DFT results

formula; method; remark; vertical position of Ge above the clean surface's outermost atoms [angstrom]; off-site displacement of Ge [angstrom]; nearest Ge–Ti separation [angstrom]; Bader net atomic charge Q(Ge) [e]; maximum atomic displacement d_max in the host [angstrom]
single substitutional Ge impurity in the surface plane of Ti(0001); rev-vdW-DF2; magnetic, but relaxed without spin; 0.23; 0.23; 2.84; -1.41; 0.11